DFT results

Task: estimate the DFT-r2SCAN result for tetragonal V₂Mn₄BeAl [#129].
Answer: total magnetic moment per atom 1.01 Bohr magnetons per atom